DFT (PBEsol) predicts that the band of the O-H stretch of hydrogen-bonded OH bonded to Si (one mode per cell) at the reacting site after the step O-HfCl3* + MeNH2 → O-HfCl2(NHMe)* + HCl (earlier: HfCl4 binds at O-H and loses Cl as HCl) on α-cristobalite SiO2(101) with a single-silanol density of 4.9 nm⁻² (1.6 nm² surface cell) (remark: another conformer than in r2SCAN+rVV10; the product may have lower forms) has a mean length of the stretching bonds of 1.023 Å.